Calculated properties

We ran PBEsol on W₄NbMoC₆ (tungsten niobium molybdenum carbide) (Cm) and found that its density of states within about 0.4 eV of the Fermi level is 0.285 states/eV per atom and its energy of mixing from W2MoC3 and W2NbC3 in the Cm structure is -1.147 meV/atom.
When a hafnium-for-titanium substitution (Hf_Ti) (site 1 of 2) in Ti₃TaSi₈ (titanium tantalum silicide) (Cm) (1 out of 6) is calculated with PBEsol, the density of states within about 0.4 eV of the Fermi level is 0.338 states/eV per atom.
When Au substituting for Li (next to 5 As and 4 Fe) in Li4Fe4PAs3 (Amm2) (12.5% Au) is calculated with PBE, the density of states within about 0.4 eV of the Fermi level is 0.617 states/eV per atom.
We ran PBE+D3(BJ) on FeTaS₄ (iron tantalum sulfide) (P6̄m2) and found that its density of states within about 0.4 eV of the Fermi level is 0.579 states/eV per atom, its spin polarisation near the Fermi level is -13.41 % and its largest spin moment on one atom is 1.527 μB.
We ran LAK on a zirconium-for-lanthanum substitution (Zr_La) in LaB₆ (lanthanum hexaboride) (Pm3̄m) (1 out of 4) and found that its density of states within about 0.4 eV of the Fermi level is 0.127 states/eV per atom.
When ordered Hf₀.₅Zr₀.₅TiNbN₃ (C2) is calculated with LDA, the density of states within about 0.4 eV of the Fermi level is 0.392 states/eV per atom.
When the neutral hydrogen interstitial (Hᵢ) in TaSi₂ (tantalum disilicide) (P3₁12) (supercell of 27 atoms) is calculated with PBE, the density of states within about 0.4 eV of the Fermi level is 0.297 states/eV per atom.
We ran RPBE on ordered Hf₀.₅Zr₀.₅S₁.₅Te₀.₅ (P3m1) and found that its density of states within about 0.4 eV of the Fermi level is 0.206 states/eV per atom.
We ran r2SCAN+rVV10 on the neutral niobium vacancy (V_Nb) (next to 6 Se) in ordered NbS₀.₅Se₁.₅ (P3m1) (supercell of 24 atoms) and found that its density of states within about 0.4 eV of the Fermi level is 0.537 states/eV per atom.
We ran WC on ZrCo₆Si₄Ge₂ (P3m1) (remark: doubtful: the average over energy may be far from the value at the Fermi level itself, and can even change the other way) and found that its density of states within about 0.4 eV of the Fermi level is 0.669 states/eV per atom.
When an arsenic-for-tin substitution (As_Sn) in Ru-Sn compound RuSn₂ (I4/mcm) (dopant: As, 6.25%) is calculated with LAK, the density of states within about 0.4 eV of the Fermi level is 0.514 states/eV per atom.
We ran r2SCAN on a neutral Mo vacancy in MoB2 (P63/mmc) (48-atom cell) and found that its density of states within about 0.4 eV of the Fermi level is 0.268 states/eV per atom.
We ran LDA on a tin-for-hafnium substitution (Sn_Hf) (site 1 of 2) in ordered Hf₀.₅Zr₀.₅N (P4/nmm) (dopant: Sn, 25%) and found that its density of states within about 0.4 eV of the Fermi level is 0.269 states/eV per atom.
When a hafnium-for-zirconium substitution (Hf_Zr) (site 2 of 2) in Zr₂VCoH₆ (zirconium vanadium cobalt hydride) (Amm2) (1 out of 6) is calculated with revPBE, the density of states within about 0.4 eV of the Fermi level is 0.414 states/eV per atom, the spin polarisation near the Fermi level is -13.70 %, the net spin moment of the cell is 3.95 μB and the largest spin moment on one atom is 1.069 μB.
When the neutral bismuth vacancy (V_Bi) in Ga₂SbBi (R3m) (supercell of 28 atoms) is calculated with LDA, the density of states within about 0.4 eV of the Fermi level is 0.233 states/eV per atom.
When a palladium-for-nickel substitution (Pd_Ni) (site 1 of 2) in PtNi₃Si₈ (platinum nickel silicide) (P4/mmm) (1 out of 6) is calculated with revPBE, the density of states within about 0.4 eV of the Fermi level is 0.302 states/eV per atom.